- NbZr$_{4}$CN$_{4}$ (R$\bar{3}$m, #166), neutral niobium antisite on the zirconium site (next to 6 N), calculated in a cell of 30 atoms: GGA-PBEsol (remark: doubtful: it relaxed to a cell whose proportions differ from the given one's by over 8%) density of states N(E) averaged over approximately E$_{F}$ ± 0.4 eV 0.299 states/eV per atom
- D019 GaFe$_{3}$ (P6$_{3}$/mmc, #194), magnesium on the iron site, site fraction 1/18: r²SCAN a 5.196 Å, cell length c 4.248 Å, average bond length at the dopant site (12 nearest neighbors) 2.653 Å, relative change in mean atomic volume 2.537 %